Within GGA-PBEsol, the (110) surface of gamma-CuI [F-43m] (8.4 Å film) is found to have an average nearest-neighbour interatomic distance of 2.530 Å, a slab thickness d between the centres of the outermost atoms of 6.700 Å and a minimum interatomic distance of 2.516 Å. Within PW91, TiVO4 [I-4m2, tetragonal] is found to have a DOS near E_F (about ±0.4 eV) of 0.456 states/eV per atom, a spin polarisation near the Fermi level of 82.16 % and a largest local magnetic moment (spin contribution) of 0.880 Bohr magnetons. Within PET-OMat-S (machine-learned potential), the (0001) surface plane of delta-Al3Ni2 [P-3m1, trigonal] (thickness t = 19.6 Å) is found to have an E_surf of 1.67 J/m^2. The neutral S vacancy (V_S) (site 2 of 2) in BaPbS2O8 [Pmc21, orthorhombic] (supercell of 24 atoms) was studied in optB86b-vdW, where its total magnetic moment per cell equals 2 Bohr magnetons and its largest local magnetic moment (spin contribution) equals 0.778 Bohr magnetons.